compound, space group, case, functional, remark, result
Cr2WTa, #225, "substitutional iron impurity at the chromium site (FeCr), 1 in 16", PBEsol, -, average DOS within approximately ±0.4 eV of the Fermi level 0.613 states/eV per atom
VCoNi2, P4/mmm, -, PBEsol, "doubtful: the average over energy may be far from the value at the Fermi level itself, and can even change the other way", average DOS within approximately ±0.4 eV of the Fermi level 1.063 states/eV per atom
Ti3W2Hf3Si8, #6, "substitutional indium impurity at the silicon site (InSi) (site 8 of 8), 1 in 16", PBEsol, "doubtful: the cells may differ in a second way, such as a distortion that only some of them made, so their differences needn't come from the stated change", average DOS within approximately ±0.4 eV of the Fermi level 0.479 states/eV per atom
AlPd6Mo, #123, "neutral palladium vacancy (VPd) (next to 4 Al and 8 Pd), 32-atom cell", LDA, -, average DOS within approximately ±0.4 eV of the Fermi level 0.733 states/eV per atom
Sr8Pd5Au, I-4, "Ag substituting for Pd (site 1 of 2), 10% Ag", vdW-DF-cx, -, average DOS within approximately ±0.4 eV of the Fermi level 0.487 states/eV per atom
ordered Zr0.6Ti0.4N, #12, "substitutional hafnium impurity at the zirconium site (HfZr) (site 1 of 2), 1 in 15", r2SCAN, -, average DOS within approximately ±0.4 eV of the Fermi level 0.372 states/eV per atom
Al8CuPtIr2, #89, "neutral iridium vacancy (VIr) (next to 8 Al and 2 Cu), 24-atom cell", PBEsol, -, average DOS within approximately ±0.4 eV of the Fermi level 0.404 states/eV per atom
SnTaTi2, #131, "neutral tantalum vacancy (VTa), 32-atom cell", r2SCAN+SOC, -, average DOS within approximately ±0.4 eV of the Fermi level 1.242 states/eV per atom
Cu3Sn, P63/mmc, -, r2SCAN+SOC, -, average DOS within approximately ±0.4 eV of the Fermi level 0.255 states/eV per atom
Sc3CAs, #63, "substitutional lanthanum impurity at the scandium site (LaSc) (14-fold site), 8.33% La", r2SCAN, -, average DOS within approximately ±0.4 eV of the Fermi level 0.733 states/eV per atom
Ti5Al2CN2, R-3m, "neutral Ti vacancy (next to 3 C), 40-atom cell", optPBE-vdW, -, average DOS within approximately ±0.4 eV of the Fermi level 0.575 states/eV per atom
Ga2AuPd2, #127, "substitutional copper impurity at the gold site (CuAu), 1 in 6", BEEF-vdW, -, average DOS within approximately ±0.4 eV of the Fermi level 0.297 states/eV per atom
Co2MoTi3Si3, #38, "substitutional hafnium impurity at the titanium site (HfTi) (site 2 of 2), 1 in 12", HSE12s, -, average DOS within approximately ±0.4 eV of the Fermi level 0.336 states/eV per atom
Hf4ZrCN4, I4mm, "neutral C interstitial, 50-atom cell", r2SCAN+SOC, -, average DOS within approximately ±0.4 eV of the Fermi level 0.251 states/eV per atom
Ti3HfC2N2, #166, -, HSE06, -, average DOS within approximately ±0.4 eV of the Fermi level 0.257 states/eV per atom
CsCl-type MnNi, -, "substitutional bismuth impurity at the nickel site (BiNi), 25% Bi", PBEsol+SOC, "doubtful: the run may have ended in a false, metastable or unconverged electronic or spin state", average DOS within approximately ±0.4 eV of the Fermi level 1.124 states/eV per atom; net spin magnetic moment per cell 14.33 μ_B; maximum local spin moment 3.231 μ_B; magnitude of the largest atomic orbital magnetic moment 0.043 μ_B
La3CSb, #221, -, PBEsol, -, average DOS within approximately ±0.4 eV of the Fermi level 0.728 states/eV per atom; GH 40.92 GPa; VRH-averaged elastic modulus E 102.5 GPa; C11 141.5 GPa; C12 32.68 GPa; C44 33.77 GPa
AlZnCuY3Mg3, #174, -, PBEsol, -, average DOS within approximately ±0.4 eV of the Fermi level 0.768 states/eV per atom
Sr2CoO2Cl2, I4/mmm, "Fe substituting for Co, 1 in 5", WC, -, average DOS within approximately ±0.4 eV of the Fermi level 0.408 states/eV per atom; spin polarisation near the Fermi level -80.32 %; net spin magnetic moment per cell 13.38 μ_B; maximum local spin moment 3.337 μ_B
GaFeV2, #40, "neutral antisite vanadium on the gallium sublattice, 32-atom cell", LDA, -, average DOS within approximately ±0.4 eV of the Fermi level 0.822 states/eV per atom
Pd5ZrAs, #123, "neutral antisite arsenic on the palladium sublattice (AsPd) (12-fold site), 28-atom cell", HSE06, -, average DOS within approximately ±0.4 eV of the Fermi level 0.350 states/eV per atom
ScNi4Cu, F-43m, "neutral Cu vacancy, 24-atom cell", HSE12, -, average DOS within approximately ±0.4 eV of the Fermi level 0.480 states/eV per atom
AgNiMg2, #123, "neutral nickel vacancy (VNi), 32-atom cell", LDA, -, average DOS within approximately ±0.4 eV of the Fermi level 0.407 states/eV per atom
VMoNb2S8, #187, "substitutional antimony impurity at the sulfur site (Sb(S)) (site 1 of 4), 3.12% Sb", EV93, -, average DOS within approximately ±0.4 eV of the Fermi level 0.391 states/eV per atom; spin polarisation near the Fermi level -14.91 %; net spin magnetic moment per cell 6.021 μ_B; maximum local spin moment 0.976 μ_B